Calculated properties

SrCaPbTiO6 (space group I-4), -2.25% (001) biaxial strain
functional: PBEsol
remark: doubtful
harmonic mean of the directional hole effective masses: 3.406 m_e

InAl2As2Sb (space group Imm2)
functional: LDA
remark: doubtful
harmonic mean of the directional hole effective masses: 0.405 m_e

CuBiO2 (space group P3m1)
functional: PBE+D3
remark: doubtful
harmonic mean of the directional hole effective masses: 1.665 m_e

TiPtS4 (space group P2/m)
functional: PBE
remark: doubtful: the gap is so narrow that the bands may be inverted
harmonic mean of the directional hole effective masses: 0.444 m_e